Simulation summary

r²SCAN ΔSCF gives an In atom (with a share of the trapped electrons; neighbours O at 2.16, 2.18, 2.19 and 2.27 Å; nearest metal In at 2.83 Å; 2.3 Å from the defect) at an O vacancy holding one H (charge -1; as H on metal; the missing O was bonded to 3 In and 1 Zn; nearest metals In at 1.9 Å, Zn at 2.2 Å, In at 2.3 Å, In at 2.5 Å and Ga at 3.2 Å) in amorphous In-Ga-Zn-O (In:Ga:Zn = 4:1:1) (remark: not checked against measurements; a learned potential made the glass; it may ionize in a larger cell; metals trap two of the electrons, and in HSE06 such forms are almost never as stable as charge +1; without the cell's charged background, about 0.2 eV higher per unit of positive charge) an In 3d BE shift vs. mean In BE of the defect-free film of -0.58 eV.

HSE06 ΔSCF predicts that an In atom (bonded to 4 O at 2.10 to 2.12 Å and 1 N at 2.13 Å; bonded to the added N; 0.1 Å into the amorphous InGaZnO4 from the interface) at an O vacancy with added N (charge -1; 1.7 Å into the amorphous SiO2 from the interface) in a stack of amorphous SiO2 on amorphous InGaZnO4 (model 2) (remark: atoms' shifts narrowly missed their lab check; one small model of the interface) has a ΔBE (In 3d, same atom, with defect minus without) of -0.41 eV.

LAK ΔSCF on r²SCAN geometries gives an In atom (with a share of the trapped electrons; neighbours O at 2.07, 2.26, 2.37 and 2.56 Å; nearest metal In at 2.82 Å; 3.34 Å from the defect) at interstitial H (charge -1; as a hydroxyl; nearest metals In at 2.6 Å, Ga at 2.7 Å, In at 2.8 Å, Ga at 2.8 Å and In at 2.8 Å) in amorphous In-Ga-Zn oxide (In:Ga:Zn = 2:2:1) (remark: not checked against measurements; a learned potential made the glass; metals trap two of the electrons, and in HSE06 such forms are almost never as stable as charge +1; includes a lasting rearrangement of the glass; without the cell's charged background, about 0.2 eV higher per unit of positive charge) an In 3d BE shift vs. mean In BE of the defect-free film of -0.46 eV.

LAK ΔSCF on r²SCAN geometries gives an In atom (neighbours O at 2.11, 2.11, 2.18, 2.19 and 2.32 Å; H at 1.97 Å; nearest metal In at 3.22 Å; 1.97 Å from the defect) at an O vacancy holding one H (charge -1; as H on metal; the missing O was bonded to 3 In; nearest metals In at 1.7 Å, In at 2.3 Å, In at 2.5 Å, In at 3.0 Å and In at 3.0 Å) in amorphous In-Zn oxide (In:Zn = 2:1) (remark: not checked against measurements; a learned potential made the glass; the structure isn't a minimum in HSE06; it may ionize in a larger cell; metals trap two of the electrons, and in HSE06 such forms are almost never as stable as charge +1; without the cell's charged background, about 0.2 eV higher per unit of positive charge) an In 3d BE shift vs. mean In BE of the defect-free film of 0.06 eV.